Simulation summary

| Compound | Symmetry | Case | Theory | Remark | Result |
|---|---|---|---|---|---|
| rhombohedral In2YbO4 | R-3m | - | GGA-PBEsol | - | cell parameter a 3.603 Å; c 26.82 Å; density 7.710 g cm⁻³; mean nearest-neighbour (NN) spacing 2.083 Å; mean separation ⟨d⟩ between ytterbium and its 6 closest neighbors 2.342 Å |
| Hf2ZrRhAu2Al3 | Amm2 | Ta substituting for Zr, 1 in 4 | r2SCAN meta-GGA | - | cell parameter a 4.097 Å; b-axis length 11.62 Å; c 6.682 Å; mean distance between the dopant and its 11 nearest neighbours 2.981 Å; ΔV/V (per-atom volumes) -0.792 % |
| orthorhombic Cu2CaO3 | Pmmn | copper-site antimony, substituted fraction x = 1/16 | r2SCAN meta-GGA | - | cell parameter a 4.142 Å; b-axis length 10.15 Å; c 3.610 Å; mean distance between the dopant and its 4 nearest neighbours 2.045 Å; ΔV/V (per-atom volumes) 3.589 % |
| monoclinic LaCO | C2/m | - | GGA-PBEsol | - | cell parameter a 7.013 Å; b-axis length 3.966 Å; c 7.261 Å |
| VW2GeSi5 | I4mm | - | r2SCAN meta-GGA | - | cell parameter a 3.200 Å; c 23.59 Å; density 8.683 g cm⁻³; mean nearest-neighbour (NN) spacing 2.577 Å; minimum nearest-neighbour distance 2.534 Å |
| LiNbO3-type TiNiO3 | - | oxygen-site nitrogen, substituted fraction x = 1/24 | r2SCAN meta-GGA | not the ground state | cell parameter a 5.001 Å; c 13.81 Å; mean distance between the dopant and its 4 nearest neighbours 1.976 Å; ΔV/V (per-atom volumes) -0.389 % |
| trigonal SnTiHfS6 | P3m1 | - | r²SCAN+D3(BJ) | - | cell parameter a 3.574 Å; c 17.52 Å |
| tetragonal In4Cu15 | P4/mmm | indium-site lead (site 1 of 2), Pb doping level: 12.5% | r2SCAN meta-GGA | - | cell parameter a 3.864 Å; c 17.70 Å; mean distance between the dopant and its 12 nearest neighbours 2.745 Å; ΔV/V (per-atom volumes) 0.926 % |
| ZrIn2Al | I4/mmm | Zn substituting for Al, 1 in 9 | r2SCAN meta-GGA | - | cell parameter a 4.140 Å; c 9.630 Å; mean distance between the dopant and its 12 nearest neighbours 3.087 Å; ΔV/V (per-atom volumes) -0.028 % |
| Heusler AlCo2Nb | Fm-3m | niobium-site sodium, substituted fraction x = 1/8 | r2SCAN meta-GGA | - | cell parameter a 5.924 Å; mean distance between the dopant and its 8 nearest neighbours 2.663 Å; ΔV/V (per-atom volumes) -0.297 % |
| orthorhombic Ga2Mg5Ca | Immm | - | r2SCAN meta-GGA | doubtful: the k-mesh, or the interpolation on it, may be too coarse | cell parameter a 4.363 Å; b-axis length 8.223 Å; c 10.26 Å |
| monoclinic In2Ag7Au3 | P2/m | indium-site cadmium, substituted fraction x = 1/4 | r2SCAN meta-GGA | - | cell parameter a 3.847 Å; b-axis length 4.185 Å; c 14.74 Å; mean distance between the dopant and its 8 nearest neighbours 2.858 Å; ΔV/V (per-atom volumes) -0.318 % |
| tetragonal ordered BiOCl0.5Br0.5 | P4mm | - | r²SCAN+D3(BJ) | - | cell parameter a 3.906 Å; c 7.763 Å; density 7.925 g cm⁻³; mean nearest-neighbour (NN) spacing 2.585 Å; mean layer spacing 7.763 Å |
| orthorhombic BiMnO4 | Cmmm | - | r2SCAN meta-GGA | - | cell parameter a 6.618 Å; b-axis length 6.647 Å; c 3.263 Å |
| KF | Pm-3m | - | r2SCAN meta-GGA | - | cell parameter a 3.178 Å |
| tetragonal Al4Pd4Ca3 | I-42m | palladium-site platinum, substituted fraction x = 1/12 | r2SCAN meta-GGA | - | cell parameter a 7.714 Å; c 7.713 Å; mean distance between the dopant and its 4 nearest neighbours 2.502 Å; ΔV/V (per-atom volumes) -0.084 % |